{"formula": "Zr2HfS3Se3", "sg": "No. 8", "xc": "r2SCAN+D3(BJ)", "hole mass (harmonic mean over directions) [m_e]": 0.304, "energy of mixing from HfSSe and ZrSSe in the Cm structure [meV/atom]": -0.116}
{"formula": "TlRuF6", "sg": "No. 148", "case": "point defect Ir_Ru, 1/4 substitution", "xc": "LC-ωPBE", "net spin moment of the cell [μB]": 11, "largest spin moment on one atom [μB]": 1.951}
{"formula": "Al3ZnSc2", "sg": "No. 166", "xc": "hybrid DFT (HSE06)", "calculated band gap [eV]": 0.00}
{"formula": "ZnCd4S4Se", "sg": "No. 44", "case": "(010) surface plane, slab thickness = 4.1 Å", "xc": "HSE03+SOC", "calculated smallest direct gap [eV]": 2.741}